the gas-phase silylation IrH(CO)4 + Si2H6 → Ir(SiH3)(CO)4 + SiH4 by transition-state theory with Eckart tunneling on PW6B95-D3(BJ)//ωB97X-D3(BJ) (remark: not checked against measurements) → log10 k<sub>HPL</sub> at 100 °C (k in cm³/molecule/s) -45.3, log10 k<sub>HPL</sub> at 200 °C (k in cm³/molecule/s) -38.6, log10 k<sub>HPL</sub> at 300 °C (k in cm³/molecule/s) -34.2, log10 k<sub>HPL</sub> at 400 °C (k in cm³/molecule/s) -31.1
exchange reaction Al(CH<sub>3</sub>)<sub>2</sub>Cl(g) + Si<sub>2</sub>H<sub>6</sub>(g) → AlH(CH<sub>3</sub>)<sub>2</sub>(g) + SiH<sub>3</sub>SiH<sub>2</sub>Cl(g) by transition-state theory with Eckart tunneling on CCSD(T)//ωB97X-D3(BJ) (remark: not checked against measurements) → log10 k<sub>HPL</sub> at 100 °C (k in cm³/molecule/s) -26.8, log10 k<sub>HPL</sub> at 200 °C (k in cm³/molecule/s) -24.2, log10 k<sub>HPL</sub> at 300 °C (k in cm³/molecule/s) -22.5, log10 k<sub>HPL</sub> at 400 °C (k in cm³/molecule/s) -21.3
gas-phase reaction SiH<sub>2</sub>Cl<sub>2</sub> + HI → SiH<sub>2</sub>ClI + HCl by transition-state theory with Eckart tunneling on PBE0-D3(BJ)//ωB97X-D3(BJ) (remark: the same calculation in ωB97M-V missed its lab check on rates) → log10 k<sub>HPL</sub> at 100 °C (k in cm³/molecule/s) -32.1, log10 k<sub>HPL</sub> at 200 °C (k in cm³/molecule/s) -28.0, log10 k<sub>HPL</sub> at 300 °C (k in cm³/molecule/s) -25.3, log10 k<sub>HPL</sub> at 400 °C (k in cm³/molecule/s) -23.4
silylation channel of the gas-phase GeCl<sub>4</sub> + SiHCl<sub>3</sub> reaction leading to GeCl<sub>3</sub>SiCl<sub>3</sub> + HCl by transition-state theory with Eckart tunneling on ωB97M-V//ωB97X-D3(BJ) (remark: not checked against measurements) → log10 k<sub>HPL</sub> at 100 °C (k in cm³/molecule/s) -52.0, log10 k<sub>HPL</sub> at 200 °C (k in cm³/molecule/s) -44.1, log10 k<sub>HPL</sub> at 300 °C (k in cm³/molecule/s) -38.9, log10 k<sub>HPL</sub> at 400 °C (k in cm³/molecule/s) -35.2
CoCl + CH<sub>3</sub>Cl abstraction channel of the gas-phase CoCl<sub>2</sub> + CH<sub>3</sub> reaction by transition-state theory with Eckart tunneling on PBE0-D3(BJ)//ωB97X-D3(BJ) (remark: not checked against measurements; part of the path wasn't followed, so the barrier may be higher) → log10 k<sub>HPL</sub> at 100 °C (k in cm³/molecule/s) -16.5, log10 k<sub>HPL</sub> at 200 °C (k in cm³/molecule/s) -15.0, log10 k<sub>HPL</sub> at 300 °C (k in cm³/molecule/s) -14.1, log10 k<sub>HPL</sub> at 400 °C (k in cm³/molecule/s) -13.6
gas-phase reaction Al(CH3)3 + Si(NH2)4 → Al(CH3)2(NH2) + Si(CH3)(NH2)3, second reactant: a molecular model of an amino group; surface modeled: silicon nitride by transition-state theory with Eckart tunneling on ωB97M-V//ωB97X-D3(BJ) (remark: not checked against measurements) → log10 k<sub>HPL</sub> at 100 °C (k in cm³/molecule/s) -20.7, log10 k<sub>HPL</sub> at 200 °C (k in cm³/molecule/s) -19.6, log10 k<sub>HPL</sub> at 300 °C (k in cm³/molecule/s) -18.9, log10 k<sub>HPL</sub> at 400 °C (k in cm³/molecule/s) -18.4
gas-phase abstraction Rh(C2H4)2(acac) + H → Rh(CH3C(O)CHC(CH2)O)(C2H4)2 + H2, acac: acetylacetonate by transition-state theory with Eckart tunneling on PW6B95-D3(BJ)//ωB97X-D3(BJ) (remark: not checked against measurements) → log10 k<sub>HPL</sub> at 100 °C (k in cm³/molecule/s) -13.1, log10 k<sub>HPL</sub> at 200 °C (k in cm³/molecule/s) -12.6, log10 k<sub>HPL</sub> at 300 °C (k in cm³/molecule/s) -12.2, log10 k<sub>HPL</sub> at 400 °C (k in cm³/molecule/s) -11.8
the gas-phase addition RuO4 + SiH4 → RuO2(SiH3O)(OH) by transition-state theory with Eckart tunneling on ωB97M-V//ωB97X-D3(BJ) (remark: not checked against measurements; may be far slower at low pressure) → log10 k<sub>HPL</sub> at 100 °C (k in cm³/molecule/s) -17.3, log10 k<sub>HPL</sub> at 200 °C (k in cm³/molecule/s) -16.2, log10 k<sub>HPL</sub> at 300 °C (k in cm³/molecule/s) -15.5, log10 k<sub>HPL</sub> at 400 °C (k in cm³/molecule/s) -14.9
the gas-phase abstraction RhCl(PF3)2 + SiH3 → Rh(PF3)2 + SiH3Cl by transition-state theory with Eckart tunneling on r2SCAN-D4//ωB97X-D3(BJ) (remark: not checked against measurements; in ωB97M-V at 300 °C it's limited by collisions, so only an upper bound; part of the path wasn't followed, so the barrier may be higher; overstated, as the saddle lies below the reactants) → log10 k<sub>HPL</sub> at 100 °C (k in cm³/molecule/s) -9.4, log10 k<sub>HPL</sub> at 200 °C (k in cm³/molecule/s) -9.3, log10 k<sub>HPL</sub> at 300 °C (k in cm³/molecule/s) -9.3, log10 k<sub>HPL</sub> at 400 °C (k in cm³/molecule/s) -9.3
exchange reaction SiHCl<sub>3</sub>(g) + Zn(C<sub>2</sub>H<sub>5</sub>)<sub>2</sub>(g) → SiHCl<sub>2</sub>CH<sub>2</sub>CH<sub>3</sub>(g) + Zn(C<sub>2</sub>H<sub>5</sub>)Cl(g) by transition-state theory with Eckart tunneling on r2SCAN-D4//ωB97X-D3(BJ) (remark: not checked against measurements) → log10 k<sub>HPL</sub> at 100 °C (k in cm³/molecule/s) -24.8, log10 k<sub>HPL</sub> at 200 °C (k in cm³/molecule/s) -22.8, log10 k<sub>HPL</sub> at 300 °C (k in cm³/molecule/s) -21.5, log10 k<sub>HPL</sub> at 400 °C (k in cm³/molecule/s) -20.6
the gas-phase abstraction AlH(CH3)2 + H → AlH(CH2)(CH3) + H2 by transition-state theory with Eckart tunneling on r2SCAN-D4//ωB97X-D3(BJ) → log10 k<sub>HPL</sub> at 100 °C (k in cm³/molecule/s) -10.9, log10 k<sub>HPL</sub> at 200 °C (k in cm³/molecule/s) -10.8, log10 k<sub>HPL</sub> at 300 °C (k in cm³/molecule/s) -10.7, log10 k<sub>HPL</sub> at 400 °C (k in cm³/molecule/s) -10.6
the gas-phase silylation NbF5 + SiH2Cl2 → Nb(SiHCl2)F4 + HF by transition-state theory with Eckart tunneling on ωB97M-V//ωB97X-D3(BJ) (remark: not checked against measurements) → log10 k<sub>HPL</sub> at 100 °C (k in cm³/molecule/s) -38.7, log10 k<sub>HPL</sub> at 200 °C (k in cm³/molecule/s) -33.6, log10 k<sub>HPL</sub> at 300 °C (k in cm³/molecule/s) -30.2, log10 k<sub>HPL</sub> at 400 °C (k in cm³/molecule/s) -27.8
vapor-phase HCl addition to OsO<sub>4</sub> producing OsO<sub>3</sub>(OH)Cl by transition-state theory with Eckart tunneling on PBE0-D3(BJ)//ωB97X-D3(BJ) (remark: not checked against measurements; may be far slower at low pressure) → log10 k<sub>HPL</sub> at 100 °C (k in cm³/molecule/s) -23.8, log10 k<sub>HPL</sub> at 200 °C (k in cm³/molecule/s) -21.4, log10 k<sub>HPL</sub> at 300 °C (k in cm³/molecule/s) -19.8, log10 k<sub>HPL</sub> at 400 °C (k in cm³/molecule/s) -18.7
gas-phase reaction Ru(C6H6) + Si(NH2)4 → RuH(NHSi(NH2)3)(C6H6), second reactant: a molecular model of an amino group; surface modeled: silicon nitride by transition-state theory with Eckart tunneling on ωB97M-V//ωB97X-D3(BJ) (ωB97X-V for some structures) (remark: not checked against measurements; in ωB97M-V at 300 °C it's limited by collisions, so only an upper bound; another of the model's groups binds in the highest saddle, which may lie too low; needs a change of spin, so may be far slower; overstated, as the saddle lies below the reactants) → log10(k<sub>∞</sub>/cm³ molecule⁻¹ s⁻¹) at 100 °C on the singlet surface -9.5, log10(k<sub>∞</sub>/cm³ molecule⁻¹ s⁻¹) at 200 °C on the singlet surface -9.5, log10(k<sub>∞</sub>/cm³ molecule⁻¹ s⁻¹) at 300 °C on the singlet surface -9.5, log10(k<sub>∞</sub>/cm³ molecule⁻¹ s⁻¹) at 400 °C on the singlet surface -9.9
the gas-phase insertion Ti(CH3)Cl3 + SiH2 → Ti(SiH2Cl)(CH3)Cl2 by transition-state theory with Eckart tunneling on PW6B95-D3(BJ)//ωB97X-D3(BJ) (remark: the same calculation in ωB97M-V missed its lab check on rates; in ωB97M-V at 300 °C it's limited by collisions, so only an upper bound; overstated, as the saddle lies below the reactants; may be far slower at low pressure) → log10 k<sub>HPL</sub> at 100 °C (k in cm³/molecule/s) -9.4, log10 k<sub>HPL</sub> at 200 °C (k in cm³/molecule/s) -9.3, log10 k<sub>HPL</sub> at 300 °C (k in cm³/molecule/s) -9.3, log10 k<sub>HPL</sub> at 400 °C (k in cm³/molecule/s) -9.2
the gas-phase silylation NbF5 + Si2H6 → Nb(SiH3)F4 + SiH3F by transition-state theory with Eckart tunneling on r2SCAN-D4//ωB97X-D3(BJ) (remark: not checked against measurements; part of the path wasn't followed, so the barrier may be higher) → log10 k<sub>HPL</sub> at 100 °C (k in cm³/molecule/s) -27.6, log10 k<sub>HPL</sub> at 200 °C (k in cm³/molecule/s) -24.8, log10 k<sub>HPL</sub> at 300 °C (k in cm³/molecule/s) -23.0, log10 k<sub>HPL</sub> at 400 °C (k in cm³/molecule/s) -21.7
formation of MoH(NH<sub>2</sub>)Br<sub>4</sub> from MoBr<sub>4</sub> and NH<sub>3</sub> by gas-phase oxidative addition by transition-state theory with Eckart tunneling on PBE0-D3(BJ)//ωB97X-D3(BJ) (remark: the same calculation in ωB97M-V missed its lab check on rates; needs a change of spin, so may be far slower; may be far slower at low pressure) → log10(k<sub>∞</sub>/cm³ molecule⁻¹ s⁻¹) at 100 °C on the singlet surface -35.7, log10(k<sub>∞</sub>/cm³ molecule⁻¹ s⁻¹) at 200 °C on the singlet surface -31.0, log10(k<sub>∞</sub>/cm³ molecule⁻¹ s⁻¹) at 300 °C on the singlet surface -27.9, log10(k<sub>∞</sub>/cm³ molecule⁻¹ s⁻¹) at 400 °C on the singlet surface -25.6
gas-phase oxidative addition RhCp(CO) + CH3OH → RhH(CH3O)Cp(CO) by transition-state theory with Eckart tunneling on PW6B95-D3(BJ)//ωB97X-D3(BJ) (remark: the same calculation in ωB97M-V missed its lab check on rates; may be far slower at low pressure) → log10 k<sub>HPL</sub> at 100 °C (k in cm³/molecule/s) -17.0, log10 k<sub>HPL</sub> at 200 °C (k in cm³/molecule/s) -16.6, log10 k<sub>HPL</sub> at 300 °C (k in cm³/molecule/s) -16.3, log10 k<sub>HPL</sub> at 400 °C (k in cm³/molecule/s) -16.1
gas-phase activation of HCl by Rh(Me-amd)(CO)<sub>2</sub> to give the oxidative addition product RhH(Me-amd)Cl(CO)<sub>2</sub>, Me-amd: N,N'-dimethylacetamidinate by transition-state theory with Eckart tunneling on r2SCAN-D4//ωB97X-D3(BJ) (remark: the same calculation in ωB97M-V missed its lab check on rates; may be far slower at low pressure) → log10 k<sub>HPL</sub> at 100 °C (k in cm³/molecule/s) -19.7, log10 k<sub>HPL</sub> at 200 °C (k in cm³/molecule/s) -18.4, log10 k<sub>HPL</sub> at 300 °C (k in cm³/molecule/s) -17.6, log10 k<sub>HPL</sub> at 400 °C (k in cm³/molecule/s) -16.9
the gas-phase silylation Ru(dmpd)2 + SiH4 → Ru(SiH3)(dmpd) + Hdmpd, Hdmpd: 2,4-dimethyl-1,3-pentadiene, dmpd: 2,4-dimethylpentadienyl by transition-state theory with Eckart tunneling on PW6B95-D3(BJ)//ωB97X-D3(BJ) (remark: not checked against measurements; in ωB97M-V at 300 °C it's limited by the products' separation, so only an upper bound; part of the path wasn't followed, so the barrier may be higher) → log10 k<sub>HPL</sub> at 100 °C (k in cm³/molecule/s) -30.4, log10 k<sub>HPL</sub> at 200 °C (k in cm³/molecule/s) -24.8, log10 k<sub>HPL</sub> at 300 °C (k in cm³/molecule/s) -21.3, log10 k<sub>HPL</sub> at 400 °C (k in cm³/molecule/s) -19.1
the gas-phase reaction WCl5 + SiH(OSiH3)3 → W(Si(OSiH3)3)Cl4 + HCl, second reactant: a molecular model of a hydride; surface modeled: silica by transition-state theory with Eckart tunneling on PBE0-D3(BJ)//ωB97X-D3(BJ) (remark: not checked against measurements; another of the model's groups binds in the highest saddle, which may lie too low; strong spin-orbit coupling is left out) → log10 k<sub>HPL</sub> at 100 °C (k in cm³/molecule/s) -28.3, log10 k<sub>HPL</sub> at 200 °C (k in cm³/molecule/s) -25.6, log10 k<sub>HPL</sub> at 300 °C (k in cm³/molecule/s) -23.8, log10 k<sub>HPL</sub> at 400 °C (k in cm³/molecule/s) -22.4
silylation channel of the gas-phase BBr<sub>3</sub> + SiH<sub>4</sub> reaction leading to BBr<sub>2</sub>SiH<sub>3</sub> + HBr by transition-state theory with Eckart tunneling on PBE0-D3(BJ)//ωB97X-D3(BJ) (remark: not checked against measurements) → log10 k<sub>HPL</sub> at 100 °C (k in cm³/molecule/s) -30.7, log10 k<sub>HPL</sub> at 200 °C (k in cm³/molecule/s) -26.9, log10 k<sub>HPL</sub> at 300 °C (k in cm³/molecule/s) -24.3, log10 k<sub>HPL</sub> at 400 °C (k in cm³/molecule/s) -22.5
exchange reaction AlF<sub>3</sub>(g) + SiH<sub>2</sub>I<sub>2</sub>(g) → AlF<sub>2</sub>I(g) + SiH<sub>2</sub>FI(g) by transition-state theory with Eckart tunneling on PW6B95-D3(BJ)//ωB97X-D3(BJ) (remark: not checked against measurements; overstated, as the saddle lies below the reactants) → log10 k<sub>HPL</sub> at 100 °C (k in cm³/molecule/s) -12.9, log10 k<sub>HPL</sub> at 200 °C (k in cm³/molecule/s) -13.3, log10 k<sub>HPL</sub> at 300 °C (k in cm³/molecule/s) -13.4, log10 k<sub>HPL</sub> at 400 °C (k in cm³/molecule/s) -13.5
the gas-phase ligand exchange CrO2Cl2 + BH3 → CrH(O)2Cl + BH2Cl by transition-state theory with Eckart tunneling on ωB97M-V//ωB97X-D3(BJ) (remark: not checked against measurements; overstated, as the saddle lies below the reactants) → log10 k<sub>HPL</sub> at 100 °C (k in cm³/molecule/s) -12.0, log10 k<sub>HPL</sub> at 200 °C (k in cm³/molecule/s) -12.2, log10 k<sub>HPL</sub> at 300 °C (k in cm³/molecule/s) -12.3, log10 k<sub>HPL</sub> at 400 °C (k in cm³/molecule/s) -12.4
gas-phase reaction Si(CH3)3(N(CH3)2) + Si(OOH)(OSiH3)3 → Si(CH3)3(OOSi(OSiH3)3) + HN(CH3)2, second reactant: a molecular model of a hydroperoxide; surface modeled: silica by transition-state theory with Eckart tunneling on ωB97M-V//ωB97X-D3(BJ) (remark: not checked against measurements; part of the path wasn't followed, so the barrier may be higher; overstated, as the saddle lies below the reactants) → log10 k<sub>HPL</sub> at 100 °C (k in cm³/molecule/s) -17.8, log10 k<sub>HPL</sub> at 200 °C (k in cm³/molecule/s) -17.9, log10 k<sub>HPL</sub> at 300 °C (k in cm³/molecule/s) -18.0, log10 k<sub>HPL</sub> at 400 °C (k in cm³/molecule/s) -18.0
formation of Pt(SiH<sub>3</sub>)<sub>2</sub>(CH<sub>3</sub>)<sub>2</sub>(CO) from Pt(CH<sub>3</sub>)<sub>2</sub>(CO) and Si<sub>2</sub>H<sub>6</sub> by gas-phase oxidative addition by transition-state theory with Eckart tunneling on PBE0-D3(BJ)//ωB97X-D3(BJ) (remark: the same calculation in ωB97M-V missed its lab check on rates; overstated, as the saddle lies below the reactants; may be far slower at low pressure) → log10 k<sub>HPL</sub> at 100 °C (k in cm³/molecule/s) -9.5, log10 k<sub>HPL</sub> at 200 °C (k in cm³/molecule/s) -9.6, log10 k<sub>HPL</sub> at 300 °C (k in cm³/molecule/s) -10.2, log10 k<sub>HPL</sub> at 400 °C (k in cm³/molecule/s) -10.8
vapor-phase CH<sub>3</sub>OH addition to MoOCl<sub>4</sub> producing Mo(CH<sub>3</sub>O)(OH)Cl<sub>4</sub> by transition-state theory with Eckart tunneling on PBE0-D3(BJ)//ωB97X-D3(BJ) (ωB97X-V for some structures) (remark: not checked against measurements; may be far slower at low pressure) → log10 k<sub>HPL</sub> at 100 °C (k in cm³/molecule/s) -26.0, log10 k<sub>HPL</sub> at 200 °C (k in cm³/molecule/s) -23.6, log10 k<sub>HPL</sub> at 300 °C (k in cm³/molecule/s) -22.0, log10 k<sub>HPL</sub> at 400 °C (k in cm³/molecule/s) -20.9
gas-phase reaction Si(CH3)3(N(CH3)2) + Si(NH2)4 → Si(CH3)3(NH2) + Si(NH2)3(N(CH3)2), second reactant: a molecular model of an amino group; surface modeled: silicon nitride by transition-state theory with Eckart tunneling on ωB97M-V//ωB97X-D3(BJ) (remark: not checked against measurements) → log10 k<sub>HPL</sub> at 100 °C (k in cm³/molecule/s) -32.9, log10 k<sub>HPL</sub> at 200 °C (k in cm³/molecule/s) -29.6, log10 k<sub>HPL</sub> at 300 °C (k in cm³/molecule/s) -27.4, log10 k<sub>HPL</sub> at 400 °C (k in cm³/molecule/s) -25.9
gas-phase reaction MoOF4 + HOSiH2OSiH2OH → Mo(OSiH2OSiH2OH)(OH)F4, path: proton relay through the neighboring OH; second reactant: a molecular model of a pair of neighbouring silanols; surface modeled: silica by transition-state theory with Eckart tunneling on r2SCAN-D4//ωB97X-D3(BJ) (remark: not checked against measurements; the direct proton transfer may be lower) → log10 k<sub>HPL</sub> at 100 °C (k in cm³/molecule/s) -21.2, log10 k<sub>HPL</sub> at 200 °C (k in cm³/molecule/s) -20.2, log10 k<sub>HPL</sub> at 300 °C (k in cm³/molecule/s) -19.6, log10 k<sub>HPL</sub> at 400 °C (k in cm³/molecule/s) -19.1
the gas-phase ligand exchange GeCl4 + SiH3N(CH3)2 → GeCl3N(CH3)2 + SiH3Cl by transition-state theory with Eckart tunneling on ωB97M-V//ωB97X-D3(BJ) (remark: not checked against measurements; part of the path wasn't followed, so the barrier may be higher) → log10 k<sub>HPL</sub> at 100 °C (k in cm³/molecule/s) -23.8, log10 k<sub>HPL</sub> at 200 °C (k in cm³/molecule/s) -22.1, log10 k<sub>HPL</sub> at 300 °C (k in cm³/molecule/s) -21.0, log10 k<sub>HPL</sub> at 400 °C (k in cm³/molecule/s) -20.2
silylation channel of the gas-phase SiH<sub>2</sub>Cl<sub>2</sub> + SiHCl<sub>3</sub> reaction leading to SiH<sub>2</sub>ClSiCl<sub>3</sub> + HCl by transition-state theory with Eckart tunneling on CCSD(T)//ωB97X-D3(BJ) (remark: not checked against measurements) → log10 k<sub>HPL</sub> at 100 °C (k in cm³/molecule/s) -52.2, log10 k<sub>HPL</sub> at 200 °C (k in cm³/molecule/s) -44.3, log10 k<sub>HPL</sub> at 300 °C (k in cm³/molecule/s) -39.0, log10 k<sub>HPL</sub> at 400 °C (k in cm³/molecule/s) -35.3
gas-phase reaction SiH<sub>4</sub> + HCl → SiH<sub>3</sub>Cl + H<sub>2</sub> by transition-state theory with Eckart tunneling on PBE0-D3(BJ)//ωB97X-D3(BJ) (remark: the same calculation in ωB97M-V missed its lab check on rates) → log10 k<sub>HPL</sub> at 100 °C (k in cm³/molecule/s) -31.5, log10 k<sub>HPL</sub> at 200 °C (k in cm³/molecule/s) -27.3, log10 k<sub>HPL</sub> at 300 °C (k in cm³/molecule/s) -24.5, log10 k<sub>HPL</sub> at 400 °C (k in cm³/molecule/s) -22.6